When PbCl4 (space group I-42m) (at p = 3 GPa) is calculated with HSE06+D3 (remark: without LO-TO splitting), the highest zone-center phonon frequency is 355 cm⁻¹.

When Au3CuAg2 (space group C2/m) (+3% strain applied along the [010] axis) is calculated with MGGAC, the density of states within about 0.2 eV of the Fermi level is 0.264 states/eV per atom.